DFT results

We ran r2SCAN with semicore states on an O atom (bonded to 1 In, 1 Ga and 1 Zn at 1.82 to 2.04 Å) in a-In–Ga–Zn–O with cation ratio In:Ga:Zn = 1:2:1 (pristine structure from quench run 6) (remark: such values missed their lab check; a learned potential made the glass) and found that its ¹⁷O quadrupole coupling C_Q (eQV_zz/h) is 5.60 MHz.

We ran LAK on r2SCAN geometries on an O atom (bonded to 1 In and 2 Ga at 1.88 to 2.05 Å) in a-In–Ga–Zn–O with cation ratio In:Ga:Zn = 1:4:1 (pristine structure from quench run 3) (remark: such values missed their lab check; a learned potential made the glass) and found that its ¹⁷O quadrupole coupling C_Q (eQV_zz/h) is 4.72 MHz.

When an O atom (neighbours Ga at 1.83 Å (which has 4 O), Zn at 1.92 Å (4 O), In at 2.12 Å (5 O); 2.49 Å from the defect) at an O vacancy with one H 2.4 Å away (charge -1; as H on metal; the missing O was bonded to 1 In, 1 Ga and 2 Zn; the metals nearest to the vacant site are In at 1.7 Å, In at 1.9 Å, Ga at 2.5 Å, In at 2.5 Å and In at 3.4 Å) in a-In–Ga–Zn–O with cation ratio In:Ga:Zn = 3:2:1 is calculated with r2SCAN meta-GGA (remark: such values missed their lab check; a learned potential made the glass; it may ionize in a larger cell; metals trap two of the electrons, and in HSE06 such forms are almost never as stable as charge +1), the ¹⁷O quadrupole coupling C_Q (eQV_zz/h) is 3.55 MHz and the quadrupolar asymmetry parameter η_Q is 0.72.

When an O atom (bonded to 4 Zn; 2.67 Å from the defect) at interstitial H (charge -1; as H on metal; nearest metals Zn at 1.7 Å, Zn at 1.8 Å, Zn at 1.9 Å, Ga at 3.5 Å and In at 3.5 Å) in a-In–Ga–Zn–O with cation ratio In:Ga:Zn = 2:1:3 is calculated with HSE06 on r2SCAN geometries (remark: such values missed their lab check; a learned potential made the glass; usually not the lowest form at this charge; includes a lasting rearrangement of the glass; the sign means little, as η is near 1), the ¹⁷O quadrupole coupling C_Q (eQV_zz/h) is 2.14 MHz.

We ran r2SCAN meta-GGA on an O atom (bonded to 3 In; 2.39 Å from the defect) at an O vacancy holding one H (charge +1; as H on metal; the missing O was bonded to 3 In and 1 Ga; nearest metals Ga at 2.0 Å, In at 2.1 Å, In at 2.2 Å, In at 2.4 Å and In at 3.6 Å) in amorphous indium-gallium oxide (3:1 In:Ga) (remark: such values missed their lab check; a learned potential made the glass) and found that its ¹⁷O quadrupole coupling C_Q (eQV_zz/h) is 4.34 MHz and its quadrupolar asymmetry parameter η_Q is 0.81.

We ran r2SCAN meta-GGA on an O atom (bonded to 2 In and 1 Zn; to 2 In and 2 Zn without the defect; 2.58 Å from the defect) at an O vacancy with one H 2.1 Å away (charge -1; as H on metal; the missing O was bonded to 3 In; the metals nearest to the vacant site are In at 1.7 Å, In at 1.8 Å, In at 2.2 Å, In at 3.6 Å and In at 3.9 Å) in amorphous indium-zinc oxide (5:1 In:Zn) (remark: such values missed their lab check; a learned potential made the glass; the structure isn't a minimum in HSE06; metals trap two of the electrons, and in HSE06 such forms are almost never as stable as charge +1) and found that its ¹⁷O quadrupole coupling C_Q (eQV_zz/h) is 5.23 MHz and its quadrupolar asymmetry parameter η_Q is 0.34.

When an O atom (bonded to 2 Ga and 2 Zn at 1.90 to 2.27 Å) in amorphous gallium-zinc oxide (1:1 Ga:Zn) (pristine structure from quench run 7) is calculated with r2SCAN with semicore states (remark: such values missed their lab check; a learned potential made the glass), the ¹⁷O quadrupole coupling C_Q (eQV_zz/h) is -3.35 MHz.

When an O atom (bonded to 1 In and 2 Ga; 3.20 Å from the defect) at interstitial H (charge -1; as a hydroxyl; nearest metals Ga at 2.6 Å, Ga at 2.7 Å, Ga at 2.8 Å, Ga at 2.9 Å and Ga at 3.0 Å) in amorphous indium-gallium oxide (1:5 In:Ga) is calculated with LAK on r2SCAN geometries (remark: such values missed their lab check; a learned potential made the glass; metals trap two of the electrons, and in HSE06 such forms are almost never as stable as charge +1; includes a lasting rearrangement of the glass), the ¹⁷O quadrupole coupling C_Q (eQV_zz/h) is 5.66 MHz.

When an O atom (bonded to 1 In and 2 Ga at 1.78 to 2.25 Å) in amorphous indium-gallium oxide (1:2 In:Ga) (pristine structure from quench run 4) is calculated with r2SCAN with semicore states (remark: such values missed their lab check; a learned potential made the glass), the ¹⁷O quadrupole coupling C_Q (eQV_zz/h) is 4.73 MHz.

We ran HSE06 on r2SCAN geometries on an O atom (bonded to 3 Ga; 4.00 Å from the defect) at an O vacancy holding two H (charge 0; as two H on metals; the missing O was bonded to 2 Ga and 1 Zn; nearest metals Ga at 1.7 Å, Zn at 1.8 Å, Ga at 2.1 Å, Ga at 3.0 Å and Ga at 3.3 Å) in amorphous gallium-zinc oxide (2:1 Ga:Zn) (remark: such values missed their lab check; a learned potential made the glass) and found that its ¹⁷O quadrupole coupling C_Q (eQV_zz/h) is 5.25 MHz.

When an O atom (bonded to 3 Ga at 1.82 to 1.97 Å) in amorphous gallium-zinc oxide (5:1 Ga:Zn) (pristine structure from quench run 7) is calculated with LAK on r2SCAN geometries (remark: such values missed their lab check; a learned potential made the glass), the ¹⁷O quadrupole coupling C_Q (eQV_zz/h) is 5.39 MHz.

When an O atom (bonded to 3 In and 1 Zn; 2.79 Å from the defect) at an O vacancy holding one H (charge +1; as H on metal; the missing O was bonded to 3 In; nearest metals In at 1.9 Å, In at 2.3 Å, In at 2.6 Å, Zn at 3.3 Å and Zn at 3.3 Å) in amorphous indium-zinc oxide (1:1 In:Zn) is calculated with HSE06 on r2SCAN geometries (remark: such values missed their lab check; a learned potential made the glass; includes a lasting rearrangement of the glass), the ¹⁷O quadrupole coupling C_Q (eQV_zz/h) is -2.11 MHz.